With GGA-PBEsol, we obtain for GaRuSc (P-62m) an electronic density of states near the Fermi level (within about 0.2 eV) of 0.561 states/eV per atom, a Voigt–Reuss–Hill shear modulus of 60.24 GPa, an E_VRH of 159.5 GPa, a C11 of 239.6 GPa, a C12 of 130.3 GPa and a C13 of 104.5 GPa. With vdW-DF, we obtain for GaLuCaSi (Amm2) (keeping the CaLaGaSi lattice) an electronic density of states near the Fermi level (within about 0.2 eV) of 0.706 states/eV per atom. With HSE, we obtain for Sn2Pb3Si3 (Cmm2) (-1% biaxial strain in the (001) plane) an electronic density of states near the Fermi level (within about 0.2 eV) of 0.088 states/eV per atom, a strain energy of 1.464 meV per atom and a mean in-plane normal stress in the tension-positive convention of -0.790 GPa. With GGA-PBEsol, we obtain for CrNiF6 (R-3) (remark: not the ground state) an electronic density of states near the Fermi level (within about 0.2 eV) of 0.848 states/eV per atom, a spin polarisation of the electronic states near the Fermi level of 96.50 % and a highest spin moment of any atom of 1.847 Bohr magnetons. With HSE, we obtain for CuBa2Si (R3m) an electronic density of states near the Fermi level (within about 0.2 eV) of 0.469 states/eV per atom and a Fermi-surface average of vF of 3.785 10⁵ m/s. Calculations on TeN2 (Fd-3m) with r²SCAN yield an electronic density of states near the Fermi level (within about 0.2 eV) of 0.379 states/eV per atom. With LDA, we obtain for PdVSb (F-43m) (external pressure of 2.5 GPa) an electronic density of states near the Fermi level (within about 0.2 eV) of 1.121 states/eV per atom, a Fermi-surface average of vF of 1.340 10⁵ m/s, a spin polarisation of the electronic states near the Fermi level of 98.18 % and a highest spin moment of any atom of 1.837 Bohr magnetons. Calculations on Ge3Si3C2 (Cm) with HSE yield an electronic density of states near the Fermi level (within about 0.2 eV) of 0.032 states/eV per atom.